At the r2SCAN level, Ta3NbC2N2 in P-6m2 shows a DOS within ~0.4 eV of E_F of 0.492 states/eV per atom.